Calculated properties

formula	functional	valence offset (film less substrate) [eV]	conduction offset (film less substrate) [eV]
orthorhombic indium(I) bromide (010) on a cubic indium phosphide (110) substrate	r2SCAN+rVV10 with HSE06 band edges	0.441	0.365
Pnma Sb2Se3(100) on I-42d ZnSnAs2(110)	r2SCAN+rVV10 with HSE06 band edges	-0.728	-0.0304
zinc-blende zinc telluride (111)B on a trigonal SrMg₂As₂ (0001) substrate, coincidence cell 3	r2SCAN+rVV10 with HSE06 band edges	-0.875	-0.699
orthorhombic zirconium(IV) nitride (101) on a rhombohedral sodium bifluoride (01-12) substrate	r2SCAN+rVV10 with HSE06 band edges	6.41	-1.05